DFT results

* AgGaTe2 (I-42d): the RPA on the bulk modulus (on r²SCAN's orbitals) bulk modulus K calculated within the RPA 48 GPa [measured: bulk modulus = 35.7 GPa (chalcopyrite)]